Computed values

Rb2OsBr6 in Fm-3m, no. 225
functional: DFT (LDA)
calculated bandgap energy: 0.0 eV

ScInGa2O6 in P-3m1, no. 164, -1% (0001) biaxial strain
functional: DFT-PBEsol
E_strained − E_unstrained: 2.490 meV atom⁻¹
half-trace of the in-plane stress tensor (compression negative): -3.272 GPa

SrCaF4 in R-3m, no. 166, +1.5% (0001) biaxial strain
functional: DFT-PBE
E_strained − E_unstrained: 2.193 meV atom⁻¹
half-trace of the in-plane stress tensor (compression negative): 1.578 GPa

Y3GaN4 in P3m1, no. 156, P = 16 GPa
functional: GW (G0W0 from PBE)
calculated bandgap energy: 1.6 eV

zinc-blende CdS in F-43m, +1.5% uniaxial strain along [001]
functional: DFT-PBEsol
remark: doubtful
total (electronic + ionic) dielectric constant: 10
expt.: unstrained CdS (P63mc): static permittivity = 8.9 (300 K)

elemental bismuth-I, -0.75% (0001) biaxial strain
functional: PET-MAD-S 1.6 (machine-learned potential)
lowest optical phonon frequency at Γ (imaginary shown as negative): 89.10 cm-1

HfO2 in Pbcn
functional: PBE0
calculated bandgap energy: 7.1 eV
expt.: HfO2 (phase not stated): band gap = 5.6 eV

hafnium orthosilicate (HfSiO4) in P-3m1, no. 164
functional: HSE06@PBE
calculated bandgap energy: 5.5 eV
expt.: HfSiO4 (amorphous): band gap = 6.0 eV

Tl3AsS3 in R3m, no. 160, P = 1.5 GPa
functional: GLLB-SC
calculated minimum direct band gap: 1.352 eV

GeSi2O6 in C222
functional: r2SCAN+SOC
calculated bandgap energy: 5.1 eV

vacancy-ordered double perovskite cesium hexachlorotellurate in Fm-3m, no. 225
functional: DFT-r2SCAN
a-axis length: 10.57 Å
volumetric mass density: 3.406 g/cm³
average nearest-neighbor distance ⟨dNN⟩: 2.820 Å
shortest bond length from Cs to its first coordination sphere: 3.739 Å
longest Cs–neighbour distance in the first coordination sphere: 3.739 Å
expt.: a = 10.47 Å (K2PtCl6 type (J1_1)), density = 3.5 g/cm³ (K2PtCl6 type, 298 K, pycnometry in CCl4)

tungsten disulphide (WS2), free-standing 2D crystal, under an in-plane biaxial strain of -0.8%
functional: Stillinger-Weber (force field)
lowest optical phonon frequency at Γ (imaginary shown as negative): 277.3 cm-1

pyrochlore yttrium digermanate in Fd-3m, no. 227
functional: LAK
calculated minimum direct band gap: 4.644 eV

w-BN in P63mc, +1.5% uniaxial strain along [0001]
functional: DFT (LDA)
lowest optical phonon frequency at Γ (imaginary shown as negative): 474.7 cm-1
average electronic part of the relative permittivity: 4.601
expt.: unstrained BN (cubic, F-43m): electronic permittivity = 4.5 (300 K)

magnesium hafnate (MgHfO3) in P4mm, no. 99
functional: PBE+D3(BJ)
remark: doubtful
lattice constant c: 4.406 Å

Na3VP2O8 in C2/c, no. 15
functional: PBE+U
highest spin moment of any atom: 1.890 μ_B

MgSiO3 in R3c, +2.4% biaxial strain in the (0001) plane, other dimensions held
functional: WC
hole effective mass (harmonic mean over directions): 1.846 m0

Ga5AlN6 in Cm
functional: SevenNet-l3i5 (machine-learned potential)
Debye temperature from elastic constants: 616.3 K

SnSi7C8 in P3m1, no. 156
functional: GLLB-SC
calculated minimum direct band gap: 3.099 eV

WSiC2 in P63mc, no. 186, in the unit cell of TiSiC2
functional: DFT-PBE
average nearest-neighbor distance ⟨dNN⟩: 1.936 Å
mean distance between the tungsten site and the 4 closest atoms: 2.044 Å

Ge3C in P-4m2, +2% uniaxial strain along [100], other dimensions held
functional: DFT-PBE
average nearest-neighbor distance ⟨dNN⟩: 2.204 Å
shortest bond length from C to its first coordination sphere: 2.128 Å
longest C–neighbour distance in the first coordination sphere: 2.150 Å

CdI2-type hafnium(IV) selenide, applied [11-20]–[0001] shear of +2.25%
functional: DFT (LDA)
E_strained − E_unstrained: 0.569 meV atom⁻¹
τ: 0.349 GPa

Fe3Co2 in I4/mmm, no. 139
functional: DFT-PBEsol
mean atomic volume: 11 Å³ per atom

chromium disulfide (CrS2) in I-42d, no. 122
functional: MACE-MPA-0 (machine-learned potential)
remark: doubtful: it includes the strain energy of another functional's geometry
formation energy: -0.3 eV/atom